formula  system  method  remark  ¹⁷O C_Q [MHz]  electric field gradient asymmetry parameter
low-density a-InGaZnO4 (ρ = 5.24 g/cm³)  O atom (bonded to 1 In and 2 Ga at 1.84 to 2.14 Å), pristine, quenched model 7  r2SCAN  such values missed their lab check; a learned potential made the glass  5.22  0.61